Simulation summary

r2SCAN+SOC gives Hf substituting for La in La4AgGa (P4/mcc) (1 in 16) an energy of substitution of 0.96 eV.
DFT-r2SCAN gives an In dopant on an Au site in Au6MgBa2Si (R-3m) (1 in every 18 substituted) an energy of substitution of 0.59 eV.
DFT-HSE06 predicts that a P dopant on a S site (next to 4 Cd) in ordered Cd0.5Zn0.5S (Pmm2) (1 in every 12 substituted) (remark: doubtful: it includes the strain energy of another functional's geometry) has an energy of substitution of 2.79 eV.
r2SCAN+D3(BJ)-ATM predicts that a Li dopant on a Zn site in PtZnLa2O6 (C2/m) (1 in every 4 substituted) has an energy of substitution of -0.18 eV.
DFT-r2SCAN predicts that a Pt dopant on a Ru site (4-fold site) in Ga8Ru3Y3 (C2/m) (1 in every 6 substituted) has an energy of substitution of -1.39 eV.
PET-OMAD-S (machine-learned potential) gives a C dopant on a Ge site in copper germanium telluride (Cm) (1 in every 5 substituted) an energy of substitution of 3.13 eV.
DFT-PBEsol predicts that a Ga dopant on a Zn site in ZnCd2SSe2 (Cmc2_1) (1 in every 6 substituted) has an energy of substitution of 1.08 eV.
DFT-r2SCAN gives Sr substituting for La (site 2 of 2) in La3Y12Sc (P4/mmm) (1 in 6) (remark: doubtful: it includes the strain energy of another functional's geometry) an energy of substitution of 0.70 eV.
MS0 predicts that a S dopant on a Br site in Sr3AsClBr2 (P4/mmm) (1 in every 8 substituted) (remark: doubtful: it includes the strain energy of another functional's geometry) has an energy of substitution of 1.51 eV.
rMS-RPBEl predicts that a substitutional Ti dopant in elemental silicon (Ia-3) (1 in every 64 substituted) (remark: doubtful: it includes the strain energy of another functional's geometry) has an energy of substitution of 1.01 eV.
optPBE-vdW predicts that Pt substituting for Cu in Ti5Cu (Cmmm) (1 in 6) (remark: doubtful: it includes the strain energy of another functional's geometry) has an energy of substitution of -1.98 eV.
DFT-r2SCAN predicts that a Na dopant on a Sn site in Heusler SnCo2Mn (1 in every 8 substituted) has an energy of substitution of 4.07 eV.